Relaxed structures from a DFT study of ScCp3 adsorbed on Al/Sc-terminated Al3Sc(111) precovered with 3.4 C2H5 per nm²

They can include metastable forms and reference structures, such as a clean host or a free molecule. Learned potentials proposed many of the starting structures, and made any amorphous part.

A slab (Al84C29H50Sc29), relaxed in rev-vdW-DF2 with the first 56 atoms held:
192
Lattice="15.3199 0 0 -7.66 13.2674 0 0 0 30" pbc="T T F"
Sc 0 0 6
Al 7.66 0 6
Al 2.736 0.948 6
Al 10.396 0.948 6
Sc 5.471 1.895 6
Al 13.131 1.895 6
Al 0.547 2.843 6
Al 8.207 2.843 6
Al 3.283 3.791 6
Sc 10.943 3.791 6
Al -1.641 4.738 6
Al 6.019 4.738 6
Sc 1.094 5.686 6
Al 8.754 5.686 6
Al -3.83 6.634 6
Al 3.83 6.634 6
Al -1.094 7.581 6
Sc 6.566 7.581 6
Al 1.641 8.529 6
Al 9.301 8.529 6
Sc -3.283 9.477 6
Al 4.377 9.477 6
Al -0.547 10.424 6
Al 7.113 10.424 6
Al -5.471 11.372 6
Sc 2.189 11.372 6
Al -2.736 12.32 6
Al 4.924 12.32 6
Al 6.019 0.316 8.364
Al 13.678 0.316 8.364
Al 1.094 1.264 8.364
Sc 8.754 1.264 8.364
Al 3.83 2.211 8.364
Al 11.49 2.211 8.364
Sc -1.094 3.159 8.364
Al 6.566 3.159 8.364
Al 1.641 4.107 8.364
Al 9.301 4.107 8.364
Sc 4.377 5.054 8.364
Al 12.037 5.054 8.364
Al -0.547 6.002 8.364
Al 7.113 6.002 8.364
Al 2.189 6.95 8.364
Sc 9.848 6.95 8.364
Al -2.736 7.897 8.364
Al 4.924 7.897 8.364
Sc 0 8.845 8.364
Al 7.66 8.845 8.364
Al -4.924 9.793 8.364
Al 2.736 9.793 8.364
Al -2.189 10.74 8.364
Sc 5.471 10.74 8.364
Al 0.547 11.688 8.364
Al 8.207 11.688 8.364
Sc -4.377 12.636 8.364
Al 3.283 12.636 8.364
Sc -1.09 12.002 10.639
Sc 12.086 0.66 10.696
Al 4.971 3.458 10.736
Sc 7.694 4.362 10.673
Al 2.733 5.371 10.697
Al 10.379 5.372 10.731
Sc -2.203 6.354 10.74
Al 0.563 7.254 10.741
Al -4.391 8.212 10.748
Al 6.012 9.171 10.74
Al 6.543 11.982 10.749
Al 4.335 0.582 10.837
Al 7.113 1.529 10.768
Al -0.54 1.611 10.802
Sc 2.209 2.544 10.792
Al 9.837 2.463 10.819
Al 12.556 3.512 10.765
Al -0.045 4.415 10.809
Al 5.468 6.264 10.831
Al 8.21 7.262 10.78
Sc 3.298 8.178 10.76
Al -1.583 9.158 10.816
Al 1.127 10.121 10.821
Sc 8.745 10.102 10.786
Al -3.835 11.043 10.794
Al 3.82 11.056 10.766
Al 1.674 12.913 10.831
Al -6.031 12.953 10.793
Al 3.415 3.982 12.96
Al 8.698 5.731 12.984
Al 4.423 9.558 13.017
Al 4.87 12.265 13.03
Al 7.646 0.016 13.137
Al 10.432 0.872 13.096
Al 6.094 4.704 13.096
Al -1.755 4.75 13.132
Al 11.323 6.597 13.06
Al 1.548 8.487 13.101
Al -0.528 10.465 13.054
Al 6.999 10.528 13.098
Al -2.665 12.228 13.121
Sc 15.255 0.079 13.223
Sc 5.397 1.872 13.216
Al 13.147 1.956 13.22
Al 0.594 2.945 13.21
Sc 10.821 3.747 13.218
Sc 1.073 5.664 13.162
Sc 6.557 7.64 13.204
Sc -3.25 9.415 13.216
Al -5.434 11.429 13.2
Al 2.73 0.946 13.279
Al 8.174 2.792 13.251
Al -1.107 7.594 13.258
Al 9.286 8.522 13.319
Al 3.844 6.64 13.36
Sc 2.174 11.303 13.784
C 13.765 1.194 15.14
C 0.997 3.91 15.117
C 3.702 1.242 15.168
C 9.015 3.252 15.169
C -1.965 8.09 15.165
C 8.356 8.396 15.202
H 5.908 1.421 15.341
H 1.669 6.041 15.251
C 4.636 7.048 15.252
H 5.575 7.639 15.345
H 7.246 8.427 15.297
H -4.008 8.942 15.283
H 0.588 0.71 15.403
H 5.018 2.995 15.389
H 11.194 2.961 15.376
H 1.957 3.46 15.415
H 10.673 4.698 15.378
H 7.156 12.538 15.405
H 3.671 0.205 15.544
H 12.798 0.769 15.457
H 8.259 3.976 15.522
H -2.262 7.076 15.49
H -2.681 10.149 15.497
H 2.84 1.769 15.613
H 13.822 2.203 15.588
H 8.76 2.266 15.6
H 0.198 3.327 15.61
H -0.081 5.764 15.599
H 3.878 7.757 15.632
H -0.983 8.312 15.625
H 8.629 9.409 15.561
C 14.899 0.342 15.708
C 4.965 1.928 15.682
C 10.387 3.667 15.693
C 0.926 5.323 15.699
C -2.979 9.098 15.7
H 5.583 5.194 15.914
H 8.503 6.331 15.905
H 1.97 8.805 15.915
C 2.129 9.882 15.918
H 4.36 10.065 15.907
C 3.383 10.544 15.915
H 0.034 10.681 15.888
C 1.097 10.862 16.049
C 3.153 11.934 16.033
H 1.251 13.125 16.008
H 9.989 7.262 16.137
C 1.743 12.161 16.124
H 3.919 12.699 16.126
H 3.835 5.233 16.194
C 4.747 5.851 16.205
C 8.889 7.329 16.168
H -1.308 12.563 16.249
H 14.927 0.327 16.809
H 5.05 1.899 16.779
H 10.448 3.682 16.794
H 1.191 5.344 16.769
H -3.139 9.02 16.788
H 4.925 6.169 17.248
H 8.593 7.535 17.212
C -1.194 12.606 17.334
H 7.521 1.289 17.646
H -2.136 10.692 18.008
C 7.085 0.384 18.067
C -1.624 11.619 18.257
Sc 0.851 11.658 18.409
H 2.728 9.12 18.484
H 4.002 11.489 18.558
C 2.487 9.953 19.139
C 3.16 11.2 19.179
C 7.034 0.045 19.445
C -1.28 12.056 19.561
C 1.452 9.982 20.113
C 2.541 12 20.177
H 7.414 0.647 20.267
H 0.758 9.173 20.334
H -1.489 11.525 20.486
H 2.829 13.012 20.455
C 1.5 11.24 20.764
H 0.838 11.574 21.559

A slab (Al84C29H50Sc29), relaxed in rev-vdW-DF2 with the first 56 atoms held:
192
Lattice="15.3199 0 0 -7.66 13.2674 0 0 0 30" pbc="T T F"
Sc 0 0 6
Al 7.66 0 6
Al 2.736 0.948 6
Al 10.396 0.948 6
Sc 5.471 1.895 6
Al 13.131 1.895 6
Al 0.547 2.843 6
Al 8.207 2.843 6
Al 3.283 3.791 6
Sc 10.943 3.791 6
Al -1.641 4.738 6
Al 6.019 4.738 6
Sc 1.094 5.686 6
Al 8.754 5.686 6
Al -3.83 6.634 6
Al 3.83 6.634 6
Al -1.094 7.581 6
Sc 6.566 7.581 6
Al 1.641 8.529 6
Al 9.301 8.529 6
Sc -3.283 9.477 6
Al 4.377 9.477 6
Al -0.547 10.424 6
Al 7.113 10.424 6
Al -5.471 11.372 6
Sc 2.189 11.372 6
Al -2.736 12.32 6
Al 4.924 12.32 6
Al 6.019 0.316 8.364
Al 13.678 0.316 8.364
Al 1.094 1.264 8.364
Sc 8.754 1.264 8.364
Al 3.83 2.211 8.364
Al 11.49 2.211 8.364
Sc -1.094 3.159 8.364
Al 6.566 3.159 8.364
Al 1.641 4.107 8.364
Al 9.301 4.107 8.364
Sc 4.377 5.054 8.364
Al 12.037 5.054 8.364
Al -0.547 6.002 8.364
Al 7.113 6.002 8.364
Al 2.189 6.95 8.364
Sc 9.848 6.95 8.364
Al -2.736 7.897 8.364
Al 4.924 7.897 8.364
Sc 0 8.845 8.364
Al 7.66 8.845 8.364
Al -4.924 9.793 8.364
Al 2.736 9.793 8.364
Al -2.189 10.74 8.364
Sc 5.471 10.74 8.364
Al 0.547 11.688 8.364
Al 8.207 11.688 8.364
Sc -4.377 12.636 8.364
Al 3.283 12.636 8.364
Sc 12.053 0.662 10.632
Al 7.111 1.544 10.744
Al 4.968 3.445 10.722
Sc 7.695 4.398 10.724
Al 2.717 5.37 10.683
Al 10.389 5.373 10.745
Sc -2.184 6.347 10.719
Al 8.184 7.273 10.733
Al 6.024 9.163 10.713
Sc -1.081 12.004 10.651
Al -6.038 12.972 10.738
Al 4.315 0.568 10.827
Al -0.55 1.566 10.777
Sc 2.194 2.544 10.834
Al 9.817 2.481 10.815
Al 12.566 3.486 10.785
Al -0.058 4.372 10.816
Al 5.426 6.235 10.817
Al 0.572 7.259 10.751
Al -4.427 8.2 10.823
Sc 3.313 8.195 10.77
Al -1.607 9.147 10.822
Al 1.129 10.118 10.82
Sc 8.746 10.136 10.833
Al -3.794 11.021 10.758
Al 3.79 11.086 10.768
Al 6.516 11.965 10.812
Al 1.661 12.924 10.803
Al 3.435 4.003 12.966
Al 11.391 6.537 13.03
Al 4.44 9.629 13.008
Al -0.531 10.421 13.031
Al -5.308 11.538 13.022
Al 4.838 12.38 13.042
Al 7.647 0.041 13.116
Al 10.411 0.891 13.064
Sc 5.413 1.847 13.125
Al 13.13 1.915 13.146
Al 6.091 4.643 13.143
Al -1.73 4.739 13.127
Sc 1.084 5.601 13.092
Al 8.698 5.855 13.07
Sc 6.468 7.604 13.085
Al 1.572 8.43 13.134
Sc 10.815 3.744 13.228
Sc -3.286 9.379 13.239
Al -2.643 12.19 13.152
Sc 7.636 13.203 13.205
Al 8.169 2.783 13.303
Al -1.075 7.512 13.343
Al 7.032 10.452 13.328
Al 2.709 0.965 13.358
Al 0.517 2.811 13.37
Al 3.778 6.663 13.39
Al 9.214 8.574 13.377
Sc 2.155 11.332 13.731
C 3.84 1.48 15.116
H 4.952 1.334 15.186
C 9.063 3.311 15.187
C 0.863 3.875 15.173
H 1.045 4.984 15.202
C 4.829 7.149 15.163
H 5.884 7.535 15.202
C -1.675 8.212 15.227
C 10.081 8.938 15.241
C 7.407 11.533 15.177
H 0.146 0.491 15.282
H -2.256 9.162 15.32
H 3.667 2.539 15.383
H 11.23 2.924 15.39
H 10.79 4.68 15.372
H -4.135 8.989 15.357
H 8.342 4.076 15.526
H 4.239 8.007 15.532
H -0.666 8.54 15.539
H 8.366 11.121 15.519
H 8.764 2.349 15.645
H 1.811 3.458 15.553
H -5.579 9.935 15.563
H 6.624 10.889 15.622
C 10.456 3.668 15.702
H -1.226 3.956 15.849
H 0.054 10.628 15.813
H -1.385 12.556 15.845
C 7.23 12.925 15.782
H 6.179 13.245 15.805
H 5.307 5.123 15.866
H -3.143 6.718 15.892
H 9.827 6.864 15.927
C 2.212 10.02 15.934
C 3.397 10.793 15.929
H 1.042 13.174 15.868
H 2.154 8.934 15.962
H 4.41 10.397 15.95
C 1.093 10.908 15.986
C 3.045 12.165 15.97
C 1.618 12.262 16.02
H -4.312 12.792 15.989
H 3.734 13.004 16.024
C 3.253 0.597 16.23
C -0.245 3.595 16.201
C 4.735 6.009 16.19
C -2.196 7.171 16.223
H 3.691 5.687 16.328
H -1.471 6.35 16.334
H 8.486 7.938 16.349
C 9.583 7.889 16.251
H 2.184 0.814 16.373
H -0.348 2.516 16.39
H 10.519 3.699 16.801
H 7.632 12.967 16.809
C -1.411 12.568 16.936
H 3.761 0.769 17.194
H -0.036 4.083 17.17
H 5.126 6.317 17.176
H -2.368 7.601 17.227
H 10.021 8.039 17.254
H 7.055 1.329 17.425
H -2.256 10.555 17.422
C 6.661 0.372 17.767
C -1.871 11.516 17.767
Sc 0.544 11.768 18.246
H 2.495 9.317 18.581
H 3.674 11.736 18.608
C -1.746 11.935 19.116
C -1.203 13.25 19.118
C 2.18 10.173 19.171
C 2.804 11.446 19.189
H 6.665 0.587 19.998
H -2.023 11.356 19.994
C 1.077 10.212 20.067
C 2.089 12.271 20.1
H 9.98 0.04 20.34
H 0.395 9.39 20.28
C 1.033 11.504 20.651
H 0.302 11.851 21.377

A slab (Al84C29H50Sc29), relaxed in rev-vdW-DF2 with the first 56 atoms held:
192
Lattice="15.3199 0 0 -7.66 13.2674 0 0 0 30" pbc="T T F"
Sc 0 0 6
Al 7.66 0 6
Al 2.736 0.948 6
Al 10.396 0.948 6
Sc 5.471 1.895 6
Al 13.131 1.895 6
Al 0.547 2.843 6
Al 8.207 2.843 6
Al 3.283 3.791 6
Sc 10.943 3.791 6
Al -1.641 4.738 6
Al 6.019 4.738 6
Sc 1.094 5.686 6
Al 8.754 5.686 6
Al -3.83 6.634 6
Al 3.83 6.634 6
Al -1.094 7.581 6
Sc 6.566 7.581 6
Al 1.641 8.529 6
Al 9.301 8.529 6
Sc -3.283 9.477 6
Al 4.377 9.477 6
Al -0.547 10.424 6
Al 7.113 10.424 6
Al -5.471 11.372 6
Sc 2.189 11.372 6
Al -2.736 12.32 6
Al 4.924 12.32 6
Al 6.019 0.316 8.364
Al 13.678 0.316 8.364
Al 1.094 1.264 8.364
Sc 8.754 1.264 8.364
Al 3.83 2.211 8.364
Al 11.49 2.211 8.364
Sc -1.094 3.159 8.364
Al 6.566 3.159 8.364
Al 1.641 4.107 8.364
Al 9.301 4.107 8.364
Sc 4.377 5.054 8.364
Al 12.037 5.054 8.364
Al -0.547 6.002 8.364
Al 7.113 6.002 8.364
Al 2.189 6.95 8.364
Sc 9.848 6.95 8.364
Al -2.736 7.897 8.364
Al 4.924 7.897 8.364
Sc 0 8.845 8.364
Al 7.66 8.845 8.364
Al -4.924 9.793 8.364
Al 2.736 9.793 8.364
Al -2.189 10.74 8.364
Sc 5.471 10.74 8.364
Al 0.547 11.688 8.364
Al 8.207 11.688 8.364
Sc -4.377 12.636 8.364
Al 3.283 12.636 8.364
Sc 12.073 0.614 10.748
Al 7.08 1.576 10.721
Sc 2.219 2.507 10.726
Al 12.565 3.474 10.731
Al 2.738 5.37 10.736
Al 10.405 5.367 10.721
Al 0.564 7.254 10.707
Sc 3.288 8.215 10.675
Al -1.694 9.178 10.703
Sc 8.791 10.137 10.713
Al 3.829 11.026 10.748
Sc -1.049 12.002 10.717
Al 1.671 12.943 10.745
Al -6.055 12.953 10.733
Al 4.358 0.592 10.811
Al -0.531 1.577 10.756
Al 9.8 2.453 10.814
Al 4.936 3.493 10.751
Al -0.054 4.366 10.819
Sc 7.683 4.406 10.763
Sc -2.191 6.324 10.83
Al 5.473 6.316 10.83
Al 8.167 7.277 10.758
Al -4.407 8.169 10.809
Al 6.035 9.129 10.825
Al 1.042 10.046 10.816
Al -3.815 11.069 10.827
Al 6.536 11.951 10.828
Al -0.963 7.797 12.947
Al 7.664 0.177 13.033
Al 8.825 5.799 13.016
Al 9.191 8.468 12.997
Al 10.414 0.849 13.143
Al 13.123 2.07 13.088
Al 0.575 2.738 13.095
Sc 10.866 3.786 13.09
Al 3.249 3.936 13.075
Al 5.941 4.68 13.107
Sc 1.006 5.669 13.103
Al 3.729 6.605 13.098
Al 4.338 9.554 13.128
Al 7.109 10.36 13.087
Sc 2.1 11.346 13.12
Al -2.684 12.281 13.1
Sc 5.366 1.908 13.196
Al 1.691 8.462 13.159
Sc -3.36 9.438 13.202
Sc 7.56 13.234 13.228
Al 2.736 0.891 13.259
Al -0.625 10.479 13.334
Al -5.463 11.421 13.312
Al 4.873 12.277 13.316
Al 8.146 2.863 13.354
Al -1.685 4.747 13.368
Al 11.444 6.614 13.393
Sc 6.455 7.506 13.691
C 3.624 1.709 15.091
H 0.626 4.973 15.113
C -0.483 5.159 15.12
C 0.369 11.009 15.129
C 9.131 3.312 15.167
H 10.178 3.718 15.205
C -3.254 7.538 15.179
H -2.803 8.56 15.243
H -4.262 9.77 15.245
C -4.967 10.622 15.176
H 1.484 11.074 15.241
C 5.774 12.81 15.189
H 5.744 2.458 15.261
H 3.064 2.636 15.308
H -0.132 0.872 15.397
H -0.606 6.208 15.444
H -2.373 6.91 15.387
H -0.001 12.015 15.402
H 7.927 12.371 15.357
H 12.733 0.327 15.525
H 8.527 4.16 15.537
H 9.39 10.165 15.469
H 3.064 0.902 15.593
H 5.449 11.857 15.647
H 4.196 6.773 15.735
C 7.176 13.125 15.701
H 5.471 0.774 15.828
C 4.999 1.766 15.755
C 6.332 6.087 15.836
H 9.647 1.294 15.866
H -0.893 3.172 15.948
H 6.231 5.003 15.856
H 8.542 6.379 15.941
C 7.547 6.812 15.897
C 5.247 7.016 15.903
H 2.897 8.885 15.886
H 0.132 8.969 15.926
H 5.289 9.287 15.885
C 7.245 8.19 15.993
C 5.823 8.344 16.007
H -3.583 12.113 15.978
H 7.963 8.996 16.116
C 9.058 2.168 16.19
C -1.011 4.232 16.228
H 10.146 7.938 16.166
C -0.118 10.009 16.194
H 8.021 1.822 16.327
C -4.251 7.364 16.332
H -1.213 10.07 16.3
C -4.525 11.614 16.258
H -2.084 4.402 16.41
H 10.785 6.303 16.435
H -5.283 12.396 16.426
H 4.942 2.19 16.772
H 7.254 13.115 16.8
C 2.851 8.77 16.971
H 9.44 2.481 17.178
H -0.478 4.393 17.182
H 1.985 6.724 17.198
H 0.328 10.214 17.182
H -4.355 11.111 17.227
H -3.827 7.688 17.299
C 2.371 7.632 17.663
H 3.655 10.723 17.708
C 3.249 9.736 17.929
Sc 4.772 7.813 18.223
H 7.003 5.582 18.409
H 7.88 8.111 18.683
C 6.573 6.337 19.059
C 2.471 7.89 19.055
C 7.035 7.67 19.204
C 3.013 9.195 19.22
C 5.457 6.163 19.923
H 2.173 7.215 19.854
H 4.88 5.248 20.046
C 6.204 8.32 20.157
H 3.204 9.693 20.167
H 6.299 9.351 20.493
C 5.241 7.383 20.611
H 4.46 7.574 21.341

A slab (Al84C29H50Sc29), relaxed in rev-vdW-DF2 with the first 56 atoms held:
192
Lattice="15.3199 0 0 -7.66 13.2674 0 0 0 30" pbc="T T F"
Sc 0 0 6
Al 7.66 0 6
Al 2.736 0.948 6
Al 10.396 0.948 6
Sc 5.471 1.895 6
Al 13.131 1.895 6
Al 0.547 2.843 6
Al 8.207 2.843 6
Al 3.283 3.791 6
Sc 10.943 3.791 6
Al -1.641 4.738 6
Al 6.019 4.738 6
Sc 1.094 5.686 6
Al 8.754 5.686 6
Al -3.83 6.634 6
Al 3.83 6.634 6
Al -1.094 7.581 6
Sc 6.566 7.581 6
Al 1.641 8.529 6
Al 9.301 8.529 6
Sc -3.283 9.477 6
Al 4.377 9.477 6
Al -0.547 10.424 6
Al 7.113 10.424 6
Al -5.471 11.372 6
Sc 2.189 11.372 6
Al -2.736 12.32 6
Al 4.924 12.32 6
Al 6.019 0.316 8.364
Al 13.678 0.316 8.364
Al 1.094 1.264 8.364
Sc 8.754 1.264 8.364
Al 3.83 2.211 8.364
Al 11.49 2.211 8.364
Sc -1.094 3.159 8.364
Al 6.566 3.159 8.364
Al 1.641 4.107 8.364
Al 9.301 4.107 8.364
Sc 4.377 5.054 8.364
Al 12.037 5.054 8.364
Al -0.547 6.002 8.364
Al 7.113 6.002 8.364
Al 2.189 6.95 8.364
Sc 9.848 6.95 8.364
Al -2.736 7.897 8.364
Al 4.924 7.897 8.364
Sc 0 8.845 8.364
Al 7.66 8.845 8.364
Al -4.924 9.793 8.364
Al 2.736 9.793 8.364
Al -2.189 10.74 8.364
Sc 5.471 10.74 8.364
Al 0.547 11.688 8.364
Al 8.207 11.688 8.364
Sc -4.377 12.636 8.364
Al 3.283 12.636 8.364
Sc -1.091 12.008 10.644
Sc 12.088 0.658 10.696
Al 7.13 1.531 10.746
Al 4.968 3.461 10.721
Sc 7.69 4.36 10.68
Al 2.725 5.373 10.694
Al 10.376 5.372 10.732
Sc -2.204 6.356 10.738
Al 0.563 7.254 10.745
Al 6.015 9.169 10.74
Al 6.546 11.982 10.749
Al 4.326 0.578 10.812
Al -0.536 1.613 10.809
Sc 2.213 2.544 10.798
Al 9.838 2.468 10.811
Al 12.554 3.514 10.761
Al -0.042 4.413 10.819
Al 5.465 6.26 10.842
Al 8.207 7.26 10.78
Al -4.393 8.213 10.751
Sc 3.298 8.179 10.764
Al -1.581 9.16 10.817
Al 1.126 10.121 10.821
Sc 8.746 10.103 10.788
Al -3.834 11.041 10.794
Al 3.822 11.054 10.768
Al 1.677 12.912 10.822
Al -6.032 12.957 10.8
Al 3.422 3.982 12.954
Al 8.697 5.732 12.987
Al 4.437 9.551 13.019
Al 4.878 12.264 13.024
Al 7.646 0.028 13.138
Al 10.427 0.879 13.078
Sc 5.423 1.862 13.092
Al 6.094 4.673 13.132
Al -1.759 4.757 13.124
Al 11.325 6.603 13.062
Al 1.548 8.491 13.108
Al -0.524 10.469 13.054
Al 7.005 10.528 13.101
Al -2.673 12.24 13.112
Sc 15.254 0.082 13.232
Al 13.147 1.963 13.208
Al 0.616 2.931 13.233
Sc 10.819 3.749 13.217
Sc 1.075 5.662 13.18
Sc 6.562 7.634 13.206
Sc -3.247 9.419 13.217
Al -5.432 11.437 13.205
Al 2.731 0.95 13.339
Al 8.169 2.782 13.277
Al -1.107 7.6 13.255
Al 9.287 8.527 13.325
Al 3.846 6.642 13.36
Sc 2.193 11.307 13.763
C 13.707 1.207 15.137
C 3.819 1.451 15.122
C 0.9 3.895 15.144
H 4.936 1.574 15.173
C 9.054 3.27 15.174
C -1.953 8.106 15.166
C 8.348 8.398 15.205
H 1.848 5.902 15.276
C 4.633 6.997 15.264
H 7.237 8.42 15.296
H -3.995 8.949 15.322
H 0.519 0.719 15.41
H 12.731 0.791 15.433
H 11.234 2.967 15.359
H 10.72 4.705 15.385
H 0.046 5.9 15.434
H 5.57 7.589 15.366
H -2.669 10.172 15.442
H 7.085 12.548 15.424
H 3.437 2.43 15.459
H 1.775 3.342 15.518
H 8.304 3.997 15.531
H -2.252 7.097 15.506
H 13.763 2.214 15.588
H 8.791 2.287 15.604
H 0.006 3.432 15.596
H -0.966 8.329 15.615
H 8.611 9.413 15.564
C 14.83 0.352 15.718
C 10.432 3.673 15.692
C 0.967 5.329 15.67
H 3.868 7.695 15.655
C -2.955 9.127 15.699
H 5.557 5.108 15.884
H 8.518 6.334 15.906
H 1.777 8.874 15.939
C 2.042 9.929 15.919
H 4.281 9.882 15.903
C 3.358 10.458 15.902
H 0.041 10.945 15.883
H -3.82 12.667 15.899
H 1.512 13.251 15.945
C 1.119 11.015 16.033
C 3.278 11.865 15.992
C 1.899 12.242 16.081
H 4.123 12.541 16.071
H -0.968 13.183 16.117
C 3.49 0.402 16.197
H 3.822 5.183 16.203
C 4.745 5.785 16.199
C 8.886 7.337 16.174
H 9.987 7.287 16.155
H 2.406 0.328 16.365
H 14.859 0.352 16.819
H 10.503 3.673 16.791
H 1.094 5.38 16.763
H -3.068 9.099 16.795
H 3.962 0.651 17.162
H 4.951 6.089 17.24
H 8.577 7.538 17.216
C -0.931 13.132 17.208
H 7.871 1.71 17.747
H -2.054 11.249 17.653
C -1.496 12.112 18.014
C 7.352 0.806 18.064
Sc 0.943 11.947 18.356
H 2.698 9.322 18.487
H 4.075 11.631 18.592
C 2.477 10.166 19.134
C 3.202 11.383 19.188
C 7.17 0.372 19.403
C -1.228 12.424 19.372
C 1.418 10.244 20.079
H -1.542 11.843 20.236
C 2.591 12.214 20.167
H 7.522 0.884 20.295
H 0.682 9.468 20.28
H 2.916 13.213 20.451
C 1.501 11.502 20.727
H 0.83 11.867 21.5

A slab (Al84C29H50Sc29), relaxed in rev-vdW-DF2 with the first 56 atoms held:
192
Lattice="15.3199 0 0 -7.66 13.2674 0 0 0 30" pbc="T T F"
Sc 0 0 6
Al 7.66 0 6
Al 2.736 0.948 6
Al 10.396 0.948 6
Sc 5.471 1.895 6
Al 13.131 1.895 6
Al 0.547 2.843 6
Al 8.207 2.843 6
Al 3.283 3.791 6
Sc 10.943 3.791 6
Al -1.641 4.738 6
Al 6.019 4.738 6
Sc 1.094 5.686 6
Al 8.754 5.686 6
Al -3.83 6.634 6
Al 3.83 6.634 6
Al -1.094 7.581 6
Sc 6.566 7.581 6
Al 1.641 8.529 6
Al 9.301 8.529 6
Sc -3.283 9.477 6
Al 4.377 9.477 6
Al -0.547 10.424 6
Al 7.113 10.424 6
Al -5.471 11.372 6
Sc 2.189 11.372 6
Al -2.736 12.32 6
Al 4.924 12.32 6
Al 6.019 0.316 8.364
Al 13.678 0.316 8.364
Al 1.094 1.264 8.364
Sc 8.754 1.264 8.364
Al 3.83 2.211 8.364
Al 11.49 2.211 8.364
Sc -1.094 3.159 8.364
Al 6.566 3.159 8.364
Al 1.641 4.107 8.364
Al 9.301 4.107 8.364
Sc 4.377 5.054 8.364
Al 12.037 5.054 8.364
Al -0.547 6.002 8.364
Al 7.113 6.002 8.364
Al 2.189 6.95 8.364
Sc 9.848 6.95 8.364
Al -2.736 7.897 8.364
Al 4.924 7.897 8.364
Sc 0 8.845 8.364
Al 7.66 8.845 8.364
Al -4.924 9.793 8.364
Al 2.736 9.793 8.364
Al -2.189 10.74 8.364
Sc 5.471 10.74 8.364
Al 0.547 11.688 8.364
Al 8.207 11.688 8.364
Sc -4.377 12.636 8.364
Al 3.283 12.636 8.364
Sc 12.074 0.611 10.746
Al -0.527 1.578 10.747
Al 7.07 1.562 10.73
Sc 2.215 2.51 10.729
Al 12.568 3.455 10.718
Sc 7.695 4.401 10.737
Al 2.703 5.353 10.73
Al 10.42 5.363 10.733
Sc -2.155 6.306 10.735
Al 8.168 7.248 10.728
Sc 3.318 8.2 10.728
Al -1.652 9.142 10.723
Sc 8.795 10.089 10.738
Al 3.819 11.037 10.725
Al -3.806 11.058 10.743
Al -6.036 12.932 10.723
Al 1.668 12.946 10.741
Al 4.34 0.578 10.835
Al 9.806 2.458 10.814
Al 4.944 3.468 10.769
Al -0.038 4.368 10.836
Al 5.433 6.255 10.837
Al 0.571 7.254 10.754
Al -4.422 8.145 10.805
Al 6.046 9.152 10.759
Al 1.054 10.047 10.803
Al 6.529 11.938 10.81
Sc -1.059 11.983 10.751
Al 7.675 0.169 13.041
Al 8.763 5.844 13.036
Al 10.412 0.864 13.139
Al 13.116 2.063 13.081
Al 0.548 2.747 13.14
Sc 10.85 3.783 13.099
Al 3.271 3.949 13.051
Al 6.022 4.656 13.122
Al 11.502 6.545 13.117
Al -1.114 7.759 13.088
Al 1.645 8.463 13.089
Sc -3.382 9.46 13.092
Al 4.359 9.647 13.082
Al 7.126 10.353 13.114
Sc 2.087 11.364 13.111
Al -5.495 11.529 13.088
Al -2.754 12.217 13.14
Sc 7.557 13.255 13.114
Sc 0.987 5.674 13.236
Sc 6.457 7.565 13.243
Al 2.676 0.944 13.294
Sc 5.361 1.872 13.258
Al 8.155 2.859 13.337
Al -1.697 4.743 13.312
Al 3.784 6.642 13.275
Al 9.242 8.531 13.318
Al -0.616 10.436 13.376
Al 4.859 12.321 13.37
C 3.599 1.486 15.139
C 9.152 3.37 15.135
C -5.067 8.993 15.117
C 0.431 10.982 15.144
C 5.89 12.855 15.149
H 14.569 0.057 15.206
H 10.203 3.76 15.197
C -0.768 5.217 15.178
C 4.657 7.095 15.168
H -4.017 9.39 15.176
H 1.409 11.533 15.193
H 5.73 0.936 15.356
H 5.412 2.721 15.446
H 1.405 4.866 15.397
H 0.939 6.617 15.354
H 6.824 6.723 15.391
H 6.37 8.481 15.378
H 12.891 0.405 15.498
H 2.937 2.307 15.467
H 8.546 4.234 15.47
H -1.499 5.968 15.527
H 3.932 7.852 15.516
H -5.673 9.846 15.479
H -0.279 11.749 15.512
H 3.219 0.558 15.597
H -1.045 4.246 15.627
H 4.367 6.123 15.608
C 5.001 1.714 15.697
C 0.618 5.602 15.692
C 6.042 7.462 15.697
H 10.759 6.971 15.809
H 9.63 1.362 15.889
H 1.289 9.109 15.889
H 6.566 10.911 15.906
C 10.174 7.847 16.137
C 9.041 2.247 16.18
H -0.444 9.281 16.21
C 0.507 9.836 16.163
C 5.868 11.718 16.183
H 7.997 1.917 16.3
H 9.136 7.508 16.279
H 4.865 11.27 16.262
H -2.745 10.832 16.358
H 5.031 1.646 16.796
H 0.671 5.647 16.79
H 6.092 7.487 16.797
H -5.169 11.937 16.761
H 10.561 8.157 17.124
H 9.403 2.58 17.168
H 0.741 10.206 17.177
C -3.007 11.52 17.163
H 6.156 12.077 17.187
C -4.288 12.104 17.376
H 8.598 9.745 17.631
C -2.122 12.039 18.132
H -1.076 11.767 18.248
H -1.332 9.341 18.329
C -4.19 12.96 18.499
H -6.872 12.251 18.573
C 8.811 10.058 18.652
H -3.221 7.483 18.789
H 2.679 0.311 18.912
C -2.856 12.892 18.986
C -1.922 9.251 19.235
C 8.708 11.37 19.154
Sc -4.056 10.591 19.352
C -2.922 8.27 19.479
H 9.319 8.127 19.663
C 9.198 9.205 19.724
H 5.199 0.169 19.842
C -1.826 10.067 20.386
H -1.143 10.899 20.532
C -6.232 11.354 20.515
C -3.407 8.457 20.791
C 9.36 10.007 20.878
H -6.199 12.213 21.183
H -4.187 7.871 21.269
C -2.766 9.589 21.34
H 9.627 9.662 21.872
H -2.929 9.999 22.335
